Computed values

When substitutional C at a top-layer Al site of the Al-terminated Al3Ta(110) surface (structural relaxation displaces carbon from the site) is calculated with rev-vdW-DF2 (remark: this method missed its lab check on pure metals), the E_sub (C from CH4(g) − 2 H2(g), Al to Al(s)) is 3.41 eV and the impurity segregation energy, E(this site) − E(same site type 5.3 Å deep) is -0.34 eV. When Ru substituting for one Ir atom at a depth of 0.3 Å in Al/Ir-terminated IrAl(110) is calculated with BEEF-vdW on rescaled rev-vdW-DF2 geometries (remark: the same calculation in rev-vdW-DF2 missed its lab check on pure metals), the reaction energy ΔE for host + Ru(s) → Ru-substituted host + Ir(s) is 0.69 eV and the impurity segregation energy, E(this site) − E(same site type 4.4 Å deep) is 0.58 eV. We ran r2SCAN+rVV10 on rescaled rev-vdW-DF2 geometries on a substitutional O impurity at a lattice site 0.7 Å beneath the (10-10) surface of Ru (structural relaxation displaces oxygen from the site) (remark: the same calculation in rev-vdW-DF2 missed its lab check on pure metals; metastable, as the impurity lies lower away from the site) and found that its reaction energy for substituting O for Ru, consuming H2O(g) and releasing H2(g) and Ru(s) is 1.22 eV and its impurity segregation energy, E(this site) − E(same site type 4.6 Å deep) is -2.58 eV. When substitutional As at a top-layer Si site of the Si-terminated TaSi2(10-12) surface is calculated with rev-vdW-DF2 (remark: this method missed its lab check on pure metals), the substitutional impurity formation energy (μ_As set by gaseous AsH3 minus 3/2 H2, μ_Si by bulk solid Si) is -1.54 eV and the impurity segregation energy, E(this site) − E(same site type 4.2 Å deep) is -1.18 eV. When a substitutional Zn impurity at a lattice site 4.6 Å beneath the (110) surface of Nb is calculated with BEEF-vdW on rescaled rev-vdW-DF2 geometries (remark: the same calculation in rev-vdW-DF2 missed its lab check on pure metals), the reaction energy ΔE for host + Zn(s) → Zn-substituted host + Nb(s) is 0.07 eV. When one C-for-Si substitution 4.4 Å deep in tetragonal WSi2(112) with Si termination is calculated with r2SCAN+rVV10 on rescaled rev-vdW-DF2 geometries (remark: the same calculation in rev-vdW-DF2 missed its lab check on pure metals), the E_sub (C from CH4(g) − 2 H2(g), Si to Si(s)) is 4.89 eV. We ran rev-vdW-DF2 on Mo in place of one Pt atom 4.0 Å below the Si-terminated PtSi(011) surface (axes b < a < c) (remark: this method missed its lab check on pure metals) and found that its reaction energy ΔE for host + Mo(s) → Mo-substituted host + Pt(s) is 0.87 eV. We ran RPBE on rescaled rev-vdW-DF2 geometries on one F atom replacing one Al atom 2.8 Å under the Al-terminated (100) face of RuAl (remark: the same calculation in rev-vdW-DF2 missed its lab check on pure metals) and found that its E_sub (F from HF(g) − ½H2(g), Al to Al(s)) is 5.87 eV and its impurity segregation energy, E(this site) − E(same site type 5.8 Å deep) is -0.20 eV. We ran r2SCAN+rVV10 on rescaled rev-vdW-DF2 geometries on Si in place of one Ni atom in the top plane of the ferromagnetic Ni(111) surface (remark: the same calculation in rev-vdW-DF2 missed its lab check on pure metals) and found that its formation energy of substitutional Si on the Ni site, referenced to solid Si and ferromagnetic solid Ni is -1.79 eV and its impurity segregation energy, E(this site) − E(same site type 4.0 Å deep) is -0.26 eV. We ran rev-vdW-DF2 on substitutional Ta at the Si site 4.2 Å below the Ru/Si-terminated CsCl-type RuSi(110) surface (remark: this method missed its lab check on pure metals) and found that its reaction energy ΔE for host + Ta(s) → Ta-substituted host + Si(s) is 0.40 eV. We ran RPBE on rescaled rev-vdW-DF2 geometries on Al in place of one Si atom in the top plane of the Si-terminated hexagonal MoSi2(10-11) surface (remark: the same calculation in rev-vdW-DF2 missed its lab check on pure metals) and found that its reaction energy ΔE for host + Al(s) → Al-substituted host + Si(s) is 0.22 eV and its impurity segregation energy, E(this site) − E(same site type 4.5 Å deep) is 0.13 eV. We ran RPBE on rescaled rev-vdW-DF2 geometries on substitutional B on one Si site 0.6 Å below the Si-terminated C54-TiSi2(111) surface (a < b < c setting) (remark: the same calculation in rev-vdW-DF2 missed its lab check on pure metals; the clean surface is partly reconstructed) and found that its substitutional impurity formation energy (μ_B set by gaseous BH3 minus 3/2 H2, μ_Si by bulk solid Si) is 0.01 eV and its impurity segregation energy, E(this site) − E(same site type 4.4 Å deep) is -0.56 eV. When B in place of one Al atom 2.1 Å below the Al/Co-terminated CoAl(110) surface is calculated with r2SCAN+rVV10 on rescaled rev-vdW-DF2 geometries (remark: the same calculation in rev-vdW-DF2 missed its lab check on pure metals; the slab may have a lower magnetic state), the substitutional impurity formation energy (μ_B set by gaseous BH3 minus 3/2 H2, μ_Al by bulk solid Al) is 0.62 eV and the impurity segregation energy, E(this site) − E(same site type 4.1 Å deep) is -0.46 eV. We ran rev-vdW-DF2 on O in place of one Rh atom 1.8 Å below the Rh(100) surface (O relaxes off the site) (remark: this method missed its lab check on pure metals; metastable, as the impurity lies over 1 eV lower away from the site) and found that its reaction energy for substituting O for Rh, consuming H2O(g) and releasing H2(g) and Rh(s) is 3.72 eV and its impurity segregation energy, E(this site) − E(same site type 3.7 Å deep) is 0.01 eV. We ran BEEF-vdW on rescaled rev-vdW-DF2 geometries on Hf in place of one Si atom 1.5 Å below the Si-terminated IrSi(011) surface (axes b < a < c) (remark: the same calculation in rev-vdW-DF2 missed its lab check on pure metals; a whole plane shifted sideways, so it may depend on the slab's size) and found that its reaction energy ΔE for host + Hf(s) → Hf-substituted host + Si(s) is 0.56 eV. We ran rev-vdW-DF2 on C in place of one Mo atom 4.6 Å below the Mo(100) surface (C relaxes off the site) (remark: this method missed its lab check on pure metals) and found that its E_sub (C from CH4(g) − 2 H2(g), Mo to Mo(s)) is 3.62 eV. When Mg in place of one Rh atom 3.3 Å below the Si-terminated MnP-type RhSi(011) surface (axes b < a < c) is calculated with r2SCAN+rVV10 on rescaled rev-vdW-DF2 geometries (remark: the same calculation in rev-vdW-DF2 missed its lab check on pure metals), the reaction energy ΔE for host + Mg(s) → Mg-substituted host + Rh(s) is 1.85 eV. When W in place of one Ti atom 4.2 Å below the TiN(100) surface is calculated with RPBE on rescaled rev-vdW-DF2 geometries (remark: the same calculation in rev-vdW-DF2 missed its lab check on pure metals), the reaction energy ΔE for host + W(s) → W-substituted host + Ti(s) is 3.49 eV. When Ru in place of one Si atom in the top plane of the Si-terminated CoSi2(111) surface (Ru relaxes off the site) is calculated with rev-vdW-DF2 (remark: this method missed its lab check on pure metals; the thin clean slab is slightly more stable with its upper planes slid), the reaction energy ΔE for host + Ru(s) → Ru-substituted host + Si(s) is 0.39 eV and the impurity segregation energy, E(this site) − E(same site type 6.1 Å deep) is 0.00 eV. When O substituting for one Sc atom at a depth of 2.6 Å in Al/Sc-terminated Al3Sc(111) (structural relaxation displaces oxygen from the site) is calculated with rev-vdW-DF2 (remark: this method missed its lab check on pure metals; metastable, as the impurity lies lower away from the site), the reaction energy for substituting O for Sc, consuming H2O(g) and releasing H2(g) and Sc(s) is 1.13 eV and the impurity segregation energy, E(this site) − E(same site type 4.9 Å deep) is -0.55 eV. When Al/Rh-terminated RhAl(110) with one Al atom 4.3 Å below the surface replaced by Sn is calculated with BEEF-vdW on rescaled rev-vdW-DF2 geometries (remark: the same calculation in rev-vdW-DF2 missed its lab check on pure metals), the formation energy of substitutional Sn on the Al site (relative to bulk solid α-Sn and Al) is 2.14 eV. We ran BEEF-vdW on rescaled rev-vdW-DF2 geometries on Pt substituting for one Mo atom at a depth of 2.4 Å in Si-terminated Mo3Si(110) (remark: the same calculation in rev-vdW-DF2 missed its lab check on pure metals) and found that its reaction energy ΔE for host + Pt(s) → Pt-substituted host + Mo(s) is 0.72 eV and its impurity segregation energy, E(this site) − E(same site type 4.1 Å deep) is -0.41 eV. When substitutional ruthenium on an molybdenum site in a-Mo2C (arithmetic mean over sites) is calculated with RPBE on r2SCAN geometries (remark: not checked against measurements; a learned potential made the glass), the substitution energy with bulk Ru and bulk Mo as reference states is 0.24 eV. We ran DFT (r2SCAN) on substitutional ruthenium on an tungsten site in a-Ni55W45 (arithmetic mean over sites) (remark: not checked against measurements; a learned potential made the glass; only 1 site gave a value) and found that its substitution energy with bulk Ru and bulk W as reference states is 0.08 eV.